First-principles data

With HSE06 ΔSCF on r²SCAN+rVV10 geometries, we obtain for a C atom (in C4H8O; bonded to 3 H and C) of reacted butanal (turned into C5H11O (with CH3 from the slab, on Si)) on TMS-silylated amorphous SiO2 with 2.1 O-SiMe3 and 2.1 OH per nm² (coverage = 0.69/nm2) (remark: its lab check passed, but had no case like this; one small patch, and a learned potential made the glass; the surface is metastable, as it has a lower form; other products may be lower) an EB(C 1s) (adsorbate-free surface E_vac = 0, calibrated to one experimental line) of 289.51 eV.